Computed values

Formula	System	Functional	Remark	O 1s binding energy shift in the initial-state approximation, relative to the O mean in the pristine film [eV]	Initial-state O 1s core-level binding energy shift relative to the same atom in the defect-free structure [eV]
a-In–Ga–Zn–O with cation ratio In:Ga:Zn = 5:1:3	O atom (bonded to 2 In and 2 Zn; 3.43 Å from the defect) at interstitial H (charge -1; as a hydroxyl; nearest metals Zn at 2.7 Å, In at 2.8 Å, In at 2.8 Å, In at 2.8 Å and Zn at 2.9 Å)	r²SCAN	not checked against measurements; a learned potential made the glass; it may ionize in a larger cell; metals trap two of the electrons, and in HSE06 such forms are almost never as stable as charge +1; includes a lasting rearrangement of the glass; without the cell's charged background, about 0.2 eV higher per unit of positive charge; with the core hole its sign may differ	-0.02	0.17
a-In–Ga–Zn–O with cation ratio In:Ga:Zn = 1:1:2	O atom (bonded to 1 In, 1 Ga and 1 Zn; 3.79 Å from the defect) at interstitial H (charge -1; as a hydroxyl; nearest metals Zn at 2.5 Å, In at 2.6 Å, Zn at 2.6 Å, Zn at 2.9 Å and Zn at 3.0 Å)	r²SCAN	not checked against measurements; a learned potential made the glass; it may ionize in a larger cell; metals trap two of the electrons, and in HSE06 such forms are almost never as stable as charge +1; includes a lasting rearrangement of the glass; without the cell's charged background, about 0.2 eV higher per unit of positive charge; with the core hole its sign may differ	-0.19	-0.03